Calculated properties

Q: What does PET-MAD-S 1.6 (machine-learned potential) give for MgHgTe$_2$ (P3m1)?
A: The arithmetic mean of the Voigt and Reuss shear moduli is 13.89 GPa, the VRH-averaged elastic modulus E is 37.09 GPa, the single-crystal elastic constant C11 is 57.78 GPa, the single-crystal elastic constant C12 is 30.99 GPa, the single-crystal elastic constant C13 is 23.41 GPa and the single-crystal elastic constant C33 is 65.75 GPa.

Q: What does MACE-MPA-0+D3(BJ) (machine-learned potential) give for K2NaCrH6 (Fm-3m)?
A: The arithmetic mean of the Voigt and Reuss shear moduli is 21.59 GPa, the VRH-averaged elastic modulus E is 50.46 GPa, the single-crystal elastic constant C11 is 50.58 GPa, the single-crystal elastic constant C12 is 12.79 GPa, the single-crystal elastic constant C44 is 23.60 GPa and the Poisson's ratio ν$_H$ in the Hill approximation is 0.169.

Q: What does EAM (force field) give for Ti2TaCo3 (Imma)?
A: The arithmetic mean of the Voigt and Reuss shear moduli is 43.64 GPa, the VRH-averaged elastic modulus E is 119.3 GPa, the Poisson's ratio ν$_H$ in the Hill approximation is 0.367, the speed of sound (longitudinal, polycrystalline) is 4.826 km/s, the polycrystalline shear wave velocity is 2.214 km/s and the elastic-constant Debye temperature T$_D$ is 307.5 K.

Q: What does MACE-MPA-0 (machine-learned potential) give for SrInGaO4 (Imma)?
A: The arithmetic mean of the Voigt and Reuss shear moduli is 34.12 GPa, the VRH-averaged elastic modulus E is 93.29 GPa, the frequency of the highest optical mode at Γ in the computed cell is 597.4 cm⁻¹, the alloy formation enthalpy from the Fd-3m parent compounds SrIn$_2$O$_4$ and SrGa$_2$O$_4$ is 9.928 meV atom⁻¹, the Poisson's ratio ν$_H$ in the Hill approximation is 0.367 and the speed of sound (longitudinal, polycrystalline) is 5.413 km/s.

Task: estimate the PBEsol result for hedyphane (Ca$_2$Pb$_3$As$_3$O$_{12}$Cl).
Answer: arithmetic mean of the Voigt and Reuss shear moduli 29.18 GPa, VRH-averaged elastic modulus E 76.08 GPa, single-crystal elastic constant C11 94.72 GPa, single-crystal elastic constant C12 34.44 GPa, single-crystal elastic constant C13 52.21 GPa and single-crystal elastic constant C33 128.5 GPa

Q: What does SevenNet-0 (machine-learned potential) give for MgYRh (Pnma)?
A: The arithmetic mean of the Voigt and Reuss shear moduli is 13.76 GPa, the VRH-averaged elastic modulus E is 38.99 GPa, the Poisson's ratio ν$_H$ in the Hill approximation is 0.417, the speed of sound (longitudinal, polycrystalline) is 4.119 km/s, the polycrystalline shear wave velocity is 1.553 km/s and the elastic-constant Debye temperature T$_D$ is 190.2 K.

Q: What does MACE-MPA-0 (machine-learned potential) give for InGa$_3$N$_3$As (Cm)?
A: The arithmetic mean of the Voigt and Reuss shear moduli is 38.81 GPa, the VRH-averaged elastic modulus E is 102.4 GPa, the Poisson's ratio ν$_H$ in the Hill approximation is 0.319, the empirically estimated Vickers hardness is 5.860 GPa, the speed of sound (longitudinal, polycrystalline) is 4.968 km/s and the polycrystalline shear wave velocity is 2.562 km/s.

Task: estimate the PET-OMat-S (machine-learned potential) result for Hf$_8$Al (I4/mmm).
Answer: arithmetic mean of the Voigt and Reuss shear moduli 48.39 GPa, VRH-averaged elastic modulus E 124.7 GPa, single-crystal elastic constant C11 168.4 GPa, single-crystal elastic constant C12 55.71 GPa, single-crystal elastic constant C13 75.72 GPa and single-crystal elastic constant C33 135.0 GPa

Q: What does PET-OMat-S (machine-learned potential) give for SrPtGa$_3$ (I4mm)?
A: The arithmetic mean of the Voigt and Reuss shear moduli is 25.24 GPa, the VRH-averaged elastic modulus E is 67.22 GPa, the single-crystal elastic constant C11 is 100.4 GPa, the single-crystal elastic constant C12 is 34.89 GPa, the single-crystal elastic constant C13 is 55.32 GPa and the single-crystal elastic constant C33 is 115.5 GPa.

Q: What does PBEsol give for Sr$_2$ScBiO$_6$ (P2$_1$/c)?
A: The arithmetic mean of the Voigt and Reuss shear moduli is 73.87 GPa, the VRH-averaged elastic modulus E is 187.9 GPa, the Poisson's ratio ν$_H$ in the Hill approximation is 0.272, the speed of sound (longitudinal, polycrystalline) is 6.080 km/s and the polycrystalline shear wave velocity is 3.403 km/s.

Task: estimate the PET-OMat-S (machine-learned potential) result for Co2Pt5Ni3 (C2/m).
Answer: arithmetic mean of the Voigt and Reuss shear moduli 93.39 GPa, VRH-averaged elastic modulus E 241.7 GPa, Poisson's ratio ν$_H$ in the Hill approximation 0.294, speed of sound (longitudinal, polycrystalline) 4.506 km/s, polycrystalline shear wave velocity 2.434 km/s and elastic-constant Debye temperature T$_D$ 340.8 K

Q: What does EAM (force field) give for Fe$_4$Co$_5$ (I4/mmm)?
A: The arithmetic mean of the Voigt and Reuss shear moduli is 66.16 GPa, the VRH-averaged elastic modulus E is 177.8 GPa, the single-crystal elastic constant C11 is 220.1 GPa, the single-crystal elastic constant C12 is 176.2 GPa, the single-crystal elastic constant C13 is 173.5 GPa and the single-crystal elastic constant C33 is 219.3 GPa.

Q: What does PET-MAD-S 1.6 (machine-learned potential) give for RbK₂P (Fm3̄m)?
A: The arithmetic mean of the Voigt and Reuss shear moduli is 6.78 GPa, the VRH-averaged elastic modulus E is 18.11 GPa, the single-crystal elastic constant C11 is 21.88 GPa, the single-crystal elastic constant C12 is 16.56 GPa, the single-crystal elastic constant C44 is 12.44 GPa and the Poisson's ratio ν$_H$ in the Hill approximation is 0.335.

Task: estimate the MACE-MPA-0 (machine-learned potential) result for Pd$_7$Al$_3$ (C2/m).
Answer: arithmetic mean of the Voigt and Reuss shear moduli 57.14 GPa, VRH-averaged elastic modulus E 152.4 GPa, Poisson's ratio ν$_H$ in the Hill approximation 0.333, speed of sound (longitudinal, polycrystalline) 4.979 km/s, polycrystalline shear wave velocity 2.489 km/s and elastic-constant Debye temperature T$_D$ 338.1 K

Q: What does SevenNet-0 (machine-learned potential) give for LiCu$_2$TaSe$_3$S (Cm)?
A: The arithmetic mean of the Voigt and Reuss shear moduli is 9.81 GPa, the VRH-averaged elastic modulus E is 25.06 GPa, the frequency of the highest optical mode at Γ in the computed cell is 373.9 cm⁻¹, the alloy formation enthalpy from the P-42m parent compounds LiCu$_2$TaSe$_4$ and LiCu$_2$TaS$_4$ is -1.910 meV atom⁻¹, the Poisson's ratio ν$_H$ in the Hill approximation is 0.278 and the speed of sound (longitudinal, polycrystalline) is 2.570 km/s.

Q: What does MACE-MPA-0 (machine-learned potential) give for In$_3$Ga$_2$Te$_5$ (C2/m)?
A: The arithmetic mean of the Voigt and Reuss shear moduli is 18.11 GPa, the VRH-averaged elastic modulus E is 47.04 GPa, the single-crystal elastic constant C11 is 61.90 GPa, the single-crystal elastic constant C12 is 25.23 GPa, the single-crystal elastic constant C13 is 29.66 GPa and the single-crystal elastic constant C33 is 58.32 GPa.

Q: What does MACE-MPA-0 (machine-learned potential) give for RbK₂ReO₄ (I4̄)?
A: The arithmetic mean of the Voigt and Reuss shear moduli is 10.78 GPa, the VRH-averaged elastic modulus E is 28.61 GPa, the single-crystal elastic constant C11 is 65.74 GPa, the single-crystal elastic constant C12 is 16.67 GPa, the single-crystal elastic constant C13 is 18.48 GPa and the single-crystal elastic constant C33 is 28.37 GPa.

Task: estimate the SevenNet-0 (machine-learned potential) result for Ru₄IrNiAl₄ (P4mm).
Answer: arithmetic mean of the Voigt and Reuss shear moduli 56.51 GPa, VRH-averaged elastic modulus E 155.2 GPa, single-crystal elastic constant C11 232.4 GPa, single-crystal elastic constant C12 169.1 GPa, single-crystal elastic constant C13 191.5 GPa and single-crystal elastic constant C33 316.6 GPa

Task: estimate the SevenNet-0 (machine-learned potential) result for SrCaCu$_2$As$_2$ (P-3m1).
Answer: arithmetic mean of the Voigt and Reuss shear moduli 24.06 GPa, VRH-averaged elastic modulus E 63.53 GPa, single-crystal elastic constant C11 120.9 GPa, single-crystal elastic constant C12 62.85 GPa, single-crystal elastic constant C13 36.63 GPa and single-crystal elastic constant C33 61.82 GPa

Task: estimate the MACE-MPA-0 (machine-learned potential) result for NbNi$_4$P$_2$ (P4$_2$/mnm).
Answer: arithmetic mean of the Voigt and Reuss shear moduli 77.30 GPa, VRH-averaged elastic modulus E 205.4 GPa, single-crystal elastic constant C11 273.7 GPa, single-crystal elastic constant C12 142.2 GPa, single-crystal elastic constant C13 165.4 GPa and single-crystal elastic constant C33 317.6 GPa

Task: estimate the SevenNet-0 (machine-learned potential) result for Sr$_3$Ca$_3$Sn$_{10}$ (C2).
Answer: arithmetic mean of the Voigt and Reuss shear moduli 6.12 GPa, VRH-averaged elastic modulus E 17.16 GPa, frequency of the highest optical mode at Γ in the computed cell 133.1 cm⁻¹, alloy formation enthalpy from the Cmcm parent compounds Sr$_3$Sn$_5$ and Ca$_3$Sn$_5$ 9.513 meV atom⁻¹, Poisson's ratio ν$_H$ in the Hill approximation 0.402 and speed of sound (longitudinal, polycrystalline) 2.640 km/s

Task: estimate the r2SCAN result for Cs$_2$YbBr$_3$Cl (Immm).
Answer: arithmetic mean of the Voigt and Reuss shear moduli 8.20 GPa, VRH-averaged elastic modulus E 21.48 GPa, alloy formation enthalpy from the I4/mmm parent compounds Cs$_2$YbCl$_4$ and Cs$_2$YbBr$_4$ -11.7 meV atom⁻¹, Poisson's ratio ν$_H$ in the Hill approximation 0.311, speed of sound (longitudinal, polycrystalline) 2.614 km/s and polycrystalline shear wave velocity 1.369 km/s

Task: estimate the PET-MAD-S 1.6 (machine-learned potential) result for Mg2Cd5HgS8 (Fmm2).
Answer: arithmetic mean of the Voigt and Reuss shear moduli 15.95 GPa, VRH-averaged elastic modulus E 43.91 GPa, frequency of the highest optical mode at Γ in the computed cell 353.9 cm⁻¹, alloy formation enthalpy from the P-4m2 parent compounds MgCd$_3$S$_4$ and MgHg$_3$S$_4$ 1.099 meV atom⁻¹, Poisson's ratio ν$_H$ in the Hill approximation 0.376 and speed of sound (longitudinal, polycrystalline) 4.239 km/s

Task: estimate the PBEsol result for Tl$_2$AlGaSe$_4$ (I-42m).
Answer: arithmetic mean of the Voigt and Reuss shear moduli 16.95 GPa, VRH-averaged elastic modulus E 43.54 GPa, frequency of the highest optical mode at Γ in the computed cell 361.8 cm⁻¹, Poisson's ratio ν$_H$ in the Hill approximation 0.284, speed of sound (longitudinal, polycrystalline) 2.883 km/s and polycrystalline shear wave velocity 1.583 km/s